compound  symmetry  functional  remark  E_f [eV/atom]
tetragonal intermetallic Be12Zr  I4/mmm  PBEsol  -  -0.17
orthorhombic manganese gallium oxide MnGa4O7  Cmcm  PBE+U  -  -2.21
Lu3TaO7  C2221  r2SCAN+rVV10  doubtful: it includes the strain energy of another functional's geometry  -3.76
monoclinic TiTaGe2Si2  C2  MACE-MPA-0 (machine-learned potential)  -  -0.40